DFT results

Na2AuBi in Cmcm by r2SCAN => V/N 26.7 Å3/atom
PdRh3 in P4/mmm by r2SCAN => calculated bandgap energy 0.00 eV
GaB3As3Sb in P3m1 by B3LYP => V/N 17.5 Å3/atom
InGa5As6 in P3m1 by GFN1-xTB (tight binding) => lowest zone-center optical phonon frequency (negative if imaginary) 23.36 cm⁻¹
Co4MnNi3B4 in Amm2 by r2SCAN => V/N 8.8 Å3/atom
Ba4AsTe2I in I4/mmm by r2SCAN => lowest zone-center optical phonon frequency (negative if imaginary) 40.41 cm⁻¹
B-V2O5 by HSE06 => calculated bandgap energy 2.63 eV [measured: V2O5 (Pmmn): band gap = 2.3 eV]
RuPdP in P4/nmm by HSE06 => electronic DOS in a window of about ±0.2 eV centered on the Fermi energy 0.473 states/eV per atom